DFT results

When La2MnCoSi6 [No. 38] is calculated with PBEsol (remark: doubtful: it relaxed to a cell whose proportions differ from the given one's by over 8%), the bulk elastic modulus is 121 GPa.

When TaNb4 [I4/mmm] is calculated with PBEsol, the bulk elastic modulus is 187 GPa.

We ran PET-MAD-S 1.6 (machine-learned potential) on Ga7P5Sb2 [R3m] and found that its bulk elastic modulus is 68 GPa.

When MnNi2Al3 [No. 123] is calculated with HSE06 (remark: doubtful), the bulk elastic modulus is 124 GPa.